{"compound": "zinc nickel gold nitride (ZnNi2AuN)", "space_group": "#123", "method": "r2SCAN", "formation enthalpy [eV/atom]": 0.0}
{"compound": "InSbTeSSe", "space_group": "#6", "method": "PBEsol+D3(BJ)", "calculated bandgap [eV]": 0.5}